Computed values

HSE06@PBE gives a N-for-O substitution (site 3 of 5) in In₂GeSiO₇ [Cm, no. 8] (1 in 21) (remark: doubtful) a calculated max. energy gap near E_F of 2.438 eV.
PBEsol gives AgLiCl₂ [R-3m, no. 166] a cell volume per atom of 18.4 A^3/atom.